crystal	symmetry	method	atomic volume [Å3/atom]
ZnGa	P4/mmm	r²SCAN	15.9